Computed values

When Pb4SiC3 in P3m1, trigonal (at p = 4 GPa) is calculated with rev-vdW-DF2, the a-axis lattice constant is 3.642 Å, the c is 13.69 Å, the volumetric mass density is 9.427 g cm⁻³, the mean nearest-neighbor separation is 2.253 Å, the minimum distance from C to its nearest neighbors is 1.749 Å and the maximum first-shell bond length around carbon is 2.589 Å.
We ran PBE on trigonal Se in P3121 (remark: doubtful) and found that its a-axis lattice constant is 4.507 Å. When Se (P3121) is measured, a = 4.366, c = 4.959 Å (hexagonal, 298 K).
We ran PBEsol on Ru in Fm-3m, cubic and found that its a-axis lattice constant is 3.768 Å, its volumetric mass density is 12.55 g cm⁻³ and its mean nearest-neighbor separation is 2.664 Å. As measured, Ru (hcp, P63/mmc) has a density of 12.41 g/cm³ (298 K).
When MnAs in Pnma (-1% biaxial strain in the (001) plane) is calculated with PBEsol, the a-axis lattice constant is 5.366 Å, the length of lattice vector b is 3.339 Å, the c is 6.019 Å, the volumetric mass density is 7.999 g cm⁻³, the mean nearest-neighbor separation is 2.329 Å and the minimum distance from As to its nearest neighbors is 2.329 Å. When unstrained MnAs (phase not stated) is measured, the density is 6.18 g/cm³ (hexagonal).
We ran PBE on Zn2Cd3MgS6 in P3m1, trigonal and found that its a-axis lattice constant is 4.043 Å, its c is 19.96 Å, its volumetric mass density is 4.023 g cm⁻³, its mean nearest-neighbor separation is 2.437 Å, its minimum distance from Zn to its nearest neighbors is 2.350 Å and its maximum first-shell bond length around zinc is 2.438 Å.
When CdSbSnBr in Pmmn, orthorhombic (uniaxially strained by +0.75% along [010]) is calculated with PBEsol, the a-axis lattice constant is 4.069 Å, the length of lattice vector b is 4.284 Å, the c is 12.57 Å, the volumetric mass density is 6.558 g cm⁻³, the mean nearest-neighbor separation is 3.029 Å and the minimum distance from Cd to its nearest neighbors is 2.947 Å.
When Al2FeF9 in P-3m1, trigonal is calculated with PBE, the a-axis lattice constant is 5.289 Å, the c is 6.507 Å, the volumetric mass density is 2.958 g cm⁻³, the mean nearest-neighbor separation is 1.841 Å, the minimum distance from Fe to its nearest neighbors is 1.952 Å and the maximum first-shell bond length around iron is 1.952 Å.
We ran PBEsol on SiGe in P3m1, trigonal (uniaxially strained by +1% along [0001]) and found that its a-axis lattice constant is 3.925 Å, its c is 9.713 Å, its volumetric mass density is 3.871 g cm⁻³, its mean nearest-neighbor separation is 2.398 Å, its minimum distance from Si to its nearest neighbors is 2.368 Å and its maximum first-shell bond length around silicon is 2.421 Å.
When AlGa5As5Sb in P3m1, trigonal is calculated with PBEsol, the a-axis lattice constant is 4.045 Å, the c is 20.03 Å, the volumetric mass density is 5.099 g cm⁻³ and the mean nearest-neighbor separation is 2.471 Å.
We ran PBE on MoZrN2 in P-6m2, hexagonal (uniaxially strained by -0.5% along [1-100]) and found that its a-axis lattice constant is 2.994 Å, its c is 5.662 Å, its volumetric mass density is 8.105 g cm⁻³, its mean nearest-neighbor separation is 2.194 Å, its minimum distance from N to its nearest neighbors is 2.153 Å and its maximum first-shell bond length around nitrogen is 2.571 Å.
When Sn2CuAg5 in P21/m, monoclinic (uniaxially strained by -1.2% along [001]) is calculated with PBEsol, the a-axis lattice constant is 7.793 Å, the length of lattice vector b is 4.696 Å, the c is 7.700 Å, the volumetric mass density is 10.01 g cm⁻³, the mean nearest-neighbor separation is 2.840 Å and the minimum distance from Ag to its nearest neighbors is 2.833 Å.
When AlGa2P2As in P3m1, trigonal (-2.4% biaxial strain parallel to (0001)) is calculated with PBE, the a-axis lattice constant is 3.852 Å, the c is 19.56 Å, the volumetric mass density is 4.007 g cm⁻³, the mean nearest-neighbor separation is 2.376 Å, the minimum distance from Al to its nearest neighbors is 2.367 Å and the maximum first-shell bond length around aluminum is 2.471 Å.
We ran PBE+U on Fe2Cr3NaO8 in R-3m, rhombohedral and found that its a-axis lattice constant is 6.005 Å and its c is 14.80 Å.
We ran PBEsol on CaMg2AsBi in P3m1, trigonal and found that its a-axis lattice constant is 4.533 Å, its c is 7.338 Å, its volumetric mass density is 4.737 g cm⁻³ and its mean nearest-neighbor separation is 2.816 Å.
When Au2Bi in P63/mmc is calculated with PBEsol, the a-axis lattice constant is 5.064 Å, the c is 5.757 Å, the volumetric mass density is 15.66 g cm⁻³, the mean nearest-neighbor separation is 2.879 Å, the minimum distance from Au to its nearest neighbors is 2.879 Å and the maximum first-shell bond length around gold is 3.259 Å. Measurements on Au2Bi (maldonite, Fd-3m) find a density of 15.891 g/cm³ (X-ray density).
We ran PBEsol on Zn3PSb in Pmm2, orthorhombic and found that its a-axis lattice constant is 3.948 Å, its length of lattice vector b is 4.173 Å, its c is 6.242 Å, its volumetric mass density is 5.633 g cm⁻³ and its mean nearest-neighbor separation is 2.490 Å.
We ran PBE on 2H-GaCuO2 (-1% biaxial strain parallel to (0001)) and found that its a-axis lattice constant is 2.991 Å, its c is 11.62 Å, its volumetric mass density is 6.097 g cm⁻³, its mean nearest-neighbor separation is 1.908 Å, its minimum distance from Cu to its nearest neighbors is 1.874 Å and its maximum first-shell bond length around copper is 1.874 Å. In experiments on unstrained GaCuO2 (R-3m), the density is 6.034 g/cm³ (X-ray).
When chalcopyrite InCuSe2 (at p = 1 GPa) is calculated with PBEsol, the a-axis lattice constant is 5.738 Å, the c is 11.55 Å, the volumetric mass density is 5.873 g cm⁻³, the mean nearest-neighbor separation is 2.439 Å, the minimum distance from Cu to its nearest neighbors is 2.383 Å and the maximum first-shell bond length around copper is 2.383 Å. Experimentally, InCuSe2 (chalcopyrite, I-42d) at ambient pressure has a density of 5.77 g/cm³. Experimentally, InCuSe2 (tetragonal, I-42d) at ambient pressure has a = 5.782, c = 11.62 Å.
We ran PBE on NbScO4 in Cmmm, orthorhombic (uniaxially strained by +3% along [010]) and found that its a-axis lattice constant is 6.708 Å, its length of lattice vector b is 7.127 Å, its c is 3.112 Å, its volumetric mass density is 4.506 g cm⁻³, its mean nearest-neighbor separation is 2.012 Å and its minimum distance from O to its nearest neighbors is 1.975 Å.
When AlRuLa2O6 in P4/mmm, tetragonal (at p = 16 GPa) is calculated with LDA, the a-axis lattice constant is 5.313 Å, the c is 3.710 Å, the volumetric mass density is 7.958 g cm⁻³, the mean nearest-neighbor separation is 1.988 Å, the minimum distance from O to its nearest neighbors is 1.806 Å and the maximum first-shell bond length around oxygen is 1.951 Å.
We ran PBE on NdMnGa4 in Cmcm and found that its a-axis lattice constant is 4.252 Å, its length of lattice vector b is 16.36 Å and its c is 6.486 Å.
We ran PBEsol on In2AlSb2As in P3m1 (+2.4% biaxial strain in the (0001) plane) and found that its a-axis lattice constant is 4.524 Å, its c is 10.63 Å, its volumetric mass density is 5.069 g cm⁻³, its mean nearest-neighbor separation is 2.659 Å, its minimum distance from Sb to its nearest neighbors is 2.730 Å and its maximum first-shell bond length around antimony is 2.814 Å.
We ran r2SCAN on V2ZrNbSi4 in Pmm2, orthorhombic and found that its a-axis lattice constant is 3.548 Å, its length of lattice vector b is 7.199 Å, its c is 4.741 Å, its volumetric mass density is 5.461 g cm⁻³, its mean nearest-neighbor separation is 2.515 Å and its minimum distance from Si to its nearest neighbors is 2.437 Å.
When Al2Cu3Ni2 in R3m, rhombohedral (-1% biaxial strain parallel to (0001)) is calculated with PBEsol, the a-axis lattice constant is 2.601 Å, the c is 42.06 Å, the volumetric mass density is 7.316 g cm⁻³, the mean nearest-neighbor separation is 2.465 Å, the minimum distance from Al to its nearest neighbors is 2.429 Å and the maximum first-shell bond length around aluminum is 2.601 Å.